Task: estimate the PBEsol result for Sc₅InN₆ in P4/mmm (remark: without LO-TO splitting).
Answer: ω_max(Γ) 621 1/cm

Q: What does PBEsol give for MgCu2-type LaAl₂ (at 1.5 GPa) (remark: without LO-TO splitting)?
A: The ω_max(Γ) is 339 1/cm.

Task: estimate the PBE result for MgSnN₂ in R3m (at 2.5 GPa) (remark: without LO-TO splitting).
Answer: ω_max(Γ) 654 1/cm

Task: estimate the PET-MAD-S 1.6 (machine-learned potential) result for delta-WN (remark: without LO-TO splitting).
Answer: ω_max(Γ) 443 1/cm

Q: What does revPBE+D3 give for Zn2SSe in P-4m2 (+2.4% biaxial strain in the (110) plane, other dimensions held) (remark: without LO-TO splitting)?
A: The ω_max(Γ) is 296 1/cm.

Task: estimate the EAM (force field) result for ZrMoNi6 in Pmm2 (remark: without LO-TO splitting).
Answer: ω_max(Γ) 316 1/cm

Task: estimate the PBE result for YScPb in I4/mmm (remark: without LO-TO splitting).
Answer: ω_max(Γ) 211 1/cm

Task: estimate the PBEsol result for RbK₃Se₂ in P6/mmm (remark: without LO-TO splitting).
Answer: ω_max(Γ) 167 1/cm